Simulation summary

With MACE-MPA-0 (machine-learned potential), we obtain for AuAgIn (I4mm) a lowest optical-branch frequency at the BZ center (negative for an imaginary mode) of 79.26 cm⁻¹.

Calculations on Se substituting for Te (site 1 of 2) in Y6PtTe3S2 (C2/m) (1 in 12) with r2SCAN yield a substitution energy of -0.82 eV.

With HSE06, we obtain for Ta3S5 (P1) a computed HOMO-LUMO gap of 0.102 eV.

Calculations on neutral Ga_As (next to 4 Al) in Ga3Al3PAs5 (Pmm2) (24-atom cell) with SOGGA (remark: doubtful: the moment doesn't fit the electron count, so bands are partly filled on this k-mesh) yield a total magnetization of the cell of 0.681 μ_B and a maximum site-projected spin moment of 0.114 μ_B.

Calculations on the SrSbO2Cl(100) surface (Cmcm) (5.6 Å film) with PBEsol yield a γ_surf of 0.77 J m⁻².

With HSE06, we obtain for the (100) surface of CsRbSb2S4 (C2) (15.8 Å film) a computed band gap of 2.67 eV.

Calculations on Ti_Hf in a sheet of HfTaS2Se2 (1 in 6) with PBEsol yield a computed HOMO-LUMO gap of 0.000 eV.

With HISS, we obtain for the (11-20) surface of HCoOCl (P63mc) (4.9 Å film) a magnetic moment of 0.75 Bohr magnetons per atom.

Calculations on SrAg5Se4 (Immm) with vdW-DF3-opt2 yield a N(E) within ~0.4 eV of EF of 0.401 states/eV per atom.

With PBEsol+SOC, we obtain for Fe7Co (P4/mmm) a N(E) within ~0.4 eV of EF of 0.866 states/eV per atom, a maximum site-projected spin moment of 2.358 μ_B and a maximum absolute m_orb over all atomic sites of 0.073 μ_B.

Calculations on LuF3 (Pm-3m) with r2SCAN yield an a-axis lattice constant of 4.265 Å.

With BEEF-vdW, we obtain for Re substituting for Ga in TlSe-type InGaTe2 (I4/mcm) (1 in 8) (remark: doubtful: it includes the strain energy of another functional's geometry) a substitution energy of 3.31 eV.